β-Sn-type indium monoantimonide by r2SCAN+SOC → DOS near E_F (about ±0.4 eV) 0.414 states/eV per atom
Al4NiPt2Ru in Pmmm, No. 47 by DFT-PBE → DOS near E_F (about ±0.4 eV) 0.371 states/eV per atom